With DFT-LDA, we obtain for the C$_{\mathrm{N}}$ defect in Ga$_2$NP [R3m, #160] (on 1 of 7 sublattice sites) (remark: doubtful: it includes the strain energy of another functional's geometry) a substitution energy of 1.98 eV.

Calculations on the Sb$_{\mathrm{S}}$ defect in 1T-titanium disulfide (1-in-18 doping, with +1.5% equibiaxial strain parallel to (0001)) with DFT (PBE) (remark: doubtful: it includes the strain energy of another functional's geometry) yield a substitution energy of 1.94 eV.

With DFT-LDA, we obtain for the C$_{\mathrm{N}}$ defect in InAlNSb [R3m, #160] (on 1 of 7 sublattice sites) a substitution energy of 1.99 eV.

With PET-OMAD-S (machine-learned potential), we obtain for Br substituting for Te in 2H-WTe2 [P63/mmc] (1 in 16) (remark: doubtful: it includes the strain energy of another functional's geometry) a substitution energy of 0.40 eV.

Calculations on Cl substituting for O (next to 1 Sc and 2 Ta) in ScTaO4 [I-4m2] (1 in 20) with SevenNet-0 (machine-learned potential) yield a substitution energy of 2.94 eV.

Calculations on the Sn$_{\mathrm{Zr}}$ defect in HfZrSi$_2$S$_2$ [P4mm, #99] (on 1 of 4 sublattice sites) with DFT (PBE) (remark: doubtful) yield a substitution energy of 4.79 eV.

With BLYP, we obtain for F substituting for O in beta-TaNO [P21/c] (1 in 8) (remark: doubtful: it includes the strain energy of another functional's geometry) a substitution energy of 0.55 eV.

Calculations on the P$_{\mathrm{O}}$ defect in Li$_8$S$_3$O [Pm-3m, #221] (on 1 of 4 sublattice sites) with MACE-MPA-0+D3(BJ) (machine-learned potential) yield a substitution energy of 3.82 eV.

With DFT-LDA, we obtain for the Ba$_{\mathrm{Sr}}$ defect in Sr$_2$LaFeO$_6$ [R-3, #148] (on 1 of 6 sublattice sites) (remark: doubtful: it includes the strain energy of another functional's geometry) a substitution energy of 0.05 eV.

Calculations on the Ga$_{\mathrm{Mo}}$ defect in TaMoS$_2$Te$_2$ [P-6m2, #187] (on 1 of 4 sublattice sites) with rev-vdW-DF2 yield a substitution energy of 3.15 eV.

With optB86b-vdW, we obtain for W substituting for Mo (site 2 of 2) in delta-MoN [P63mc] (1 in 16) (remark: doubtful: it includes the strain energy of another functional's geometry) a substitution energy of 0.43 eV.

Calculations on Ge substituting for C in Hf4CN3 [Pm-3m] (1 in 4) with DFT (r2SCAN) (remark: doubtful) yield a substitution energy of 4.93 eV.